Calculated properties

the IrCo2 (100) surface (Immm) (thickness t = 5.1 Å) was studied in PBEsol (remark: doubtful), where its mean density of states in a window of roughly ±0.2 eV centred on EF equals 2.389 states/eV per atom.

Within Stillinger-Weber (force field), the zincblende mercuric selenide (110) surface (F-43m) (thickness t = 13.1 Å) is found to have a surface energy of 0.53 J/m^2.

Within PBEsol, As substituting for Te (site 4 of 4) in a sheet of WMoTe4 (6.25% As) is found to have a work function Φ of 4.36 eV.

Within PBE, CuBiTeSe (Pmc21) is found to have an E_form of -0.15 eV/atom.

Within HSE06@PBE, the (110) surface of zinc-blende GaP (F-43m) (5.8 Å film) is found to have a calculated VBM–CBM gap of 0.99 eV. In the lab, bulk GaP (zincblende, F-43m) shows a band gap of 2.27 eV (300 K, indirect).

the RhCu (11-20) surface (P-6m2) (thickness t = 5.3 Å) was studied in PBE, where its work function Φ equals 4.58 eV.

Within PBE+D3(BJ), the magnesia (001) surface (thickness t = 12.7 Å) is found to have an ionization potential of 5.24 eV. When MgO (Fm-3m) is measured, the ionisation energy is 9.1 eV (UPS).

Within PBE, a (100)-cut slab of ordered Ga0.25Al0.75 (slab thickness ca. 13 Å, Miller indices {211} in the underlying cubic lattice, Ge substitution at the outermost Ga positions) (remark: doubtful: the k-mesh, or the interpolation on it, may be too coarse) is found to have a mean density of states in a window of roughly ±0.2 eV centred on EF of 0.375 states/eV per atom.

Within PBE, the Fe2P-type Pt2Ge (10-10) surface (P-62m) (thickness t = 5.9 Å) is found to have an average distance from each atom to its closest neighbor of 2.478 angstrom, a distance between the top and bottom atomic planes of the slab of 4.131 angstrom and a minimum nearest-neighbour distance of 2.462 angstrom.

Within PBE0@PBE, the (100) surface of AgBiSCl2 (Cmcm) (6.0 Å film) is found to have an electron affinity χ of 3.65 eV.

the ordered Ga0.5Al0.5N (11-20) surface (P3m1) (thickness t = 4.7 Å) was studied in PBEsol, where its electron affinity χ equals 3.90 eV.

ordered In0.5Al1.5O3 (R3) was studied in HSEsol, where its calculated widest band gap in the vicinity of the Fermi level equals 5.158 eV and its calculated energy of the lowest unoccupied state relative to the highest occupied state equals 5.158 eV.